Calculated properties

- w-AlN, hafnium on the aluminum site next to yttrium on the aluminum site, defect charge of +1: r²SCAN Bader charge of N (one atom 3.6 Å from the defect's centre) -2.28 e, Bader charge of Al (one atom 3.8 Å from the defect's centre) 2.40 e, Bader charge of Al (mean over 2 atoms 4.1 Å from the defect's centre) 2.40 e, Bader charge of N (one atom 4.2 Å from the defect's centre) -2.39 e, Bader charge of Al (mean over 2 atoms 4.4 Å from the defect's centre) 2.40 e, Bader charge of Al (one atom 6.1 Å from the defect's centre) 2.40 e
- hexagonal GaN, strontium on the gallium site, defect charge of -1: r²SCAN Bader charge of N (mean over 3 atoms 2.3 Å from the defect's centre) -1.67 e, Bader charge of N (one atom 2.4 Å from the defect's centre) -1.68 e, Bader charge of N (one atom 3.1 Å from the defect's centre) -1.62 e, Bader charge of Ga (mean over 3 atoms 3.2 Å from the defect's centre) 1.60 e, Bader charge of Ga (mean over 7 atoms 3.3 Å from the defect's centre) 1.60 e
- h-BN (space group P6₃/mmc, No. 194), boron monovacancy next to the hydrogen interstitial, at the experimental lattice parameters, charge state -2: r²SCAN Bader charge of N (one atom 1.3 Å from the defect's centre) -2.04 e, Bader charge of N (one atom 1.5 Å from the defect's centre) -2.12 e, Bader charge of N (one atom 2.1 Å from the defect's centre) -2.17 e, Bader charge of B (mean over 2 atoms 2.3 Å from the defect's centre) 2.21 e, Bader charge of B (one atom 2.4 Å from the defect's centre) 2.20 e, Bader charge of B (one atom 2.6 Å from the defect's centre) 2.20 e
- Ru(0001)–amorphous SiO₂–Ru(0001) junction with O added at an areal density of 1.1 nm⁻², added N atom (bonded to 2 Si at 1.65 Å with an angle of 135°; 4.4 Å into the amorphous SiO2 from the electrode's outer plane) at N on O's site (4.4 Å into the amorphous SiO2 from the electrode's outer plane) in a stack: r²SCAN (remark: one small model of the interface) Bader charge of N (ground state) -2.14 e, gain of electrons on the atom with a core hole (in the bands within about 1 eV of the Fermi level) -1.13
- α-cristobalite SiO2(101) with 4.9 single silanols per nm², N atom (in a molecule with no bond to the surface; bonded to 2 H and C; accepting an H bond from O) of intact adsorbed ethylenediamine, coverage 0.61 per nm²: r²SCAN on r²SCAN+rVV10 geometries Bader charge of N (ground state) -1.18 e, Bader charge of N (with the core hole, counting its charge) -1.19 e, adsorbate's gain of Bader electrons with the core hole (which overstates the charge transfer) 0.11
- bare NiSi (010) substrate (Pnma axes, b < a, c), N atom (in C8H24N4Ta; bonded to 2 C and Ta, and to Si of the surface) of reacted Ta(NMe2)5 (split into C8H24N4Ta (on Ni and Si) and C2H6N (on Ni and Si)), θ = 0.44 nm⁻²: r²SCAN on r²SCAN+rVV10 geometries (remark: the thin slab distorts; the surface is metastable, as it has a lower form; other products may be lower) Bader charge of N (ground state) -1.47 e, Bader charge of N (with the core hole, counting its charge) -1.31 e, adsorbate's gain of Bader electrons with the core hole (which overstates the charge transfer) 0.60
- Si(100)-(2×1) with every dimer capped by one NH₂ and one H, the NH₂ groups aligned on one side of the row, surface N atom (bonded to 2 H and Si, and to Cl of the adsorbate; donating an H bond to N; level with the adsorbate-free surface's top heavy atom) beside intact adsorbed ClF3, θ = 0.85 nm⁻²: r²SCAN on r²SCAN+rVV10 geometries (remark: at best metastable, as a reacted form is lower) Bader charge of N (ground state) -1.36 e, Bader charge of N (with the core hole, counting its charge) -1.34 e
- surface-hydroxylated m-HfO₂(1̄11) (2.3 OH_t and 2.3 OH_br per nm²), N atom (in C12H29N3Ta; bonded to 2 C and Ta) of the adsorbed product of the step O-H* + Ta(NtBu)(NEt2)3 → O-Ta(NtBu)(NEt2)2* + HNEt2, θ = 0.76 nm⁻²: r²SCAN on r²SCAN+rVV10 geometries (remark: the product may have lower forms) Bader charge of N (ground state) -1.24 e, Bader charge of N (with the core hole, counting its charge) -1.17 e, adsorbate's gain of Bader electrons with the core hole (which overstates the charge transfer) 0.22